We ran SCAN+rVV10 on RhCoNiAl₃ in No. 99 and found that its density of states N(E) averaged over approximately E_F ± 0.4 eV is 0.308 states/eV per atom, its electron spin polarization in an energy window around E_F is 19.37 % and its maximum local spin moment is 0.788 μ_B. We ran HSE on a neutral S interstitial in CuPS in Pnma (24-atom cell) and found that its density of states N(E) averaged over approximately E_F ± 0.4 eV is 0.010 states/eV per atom.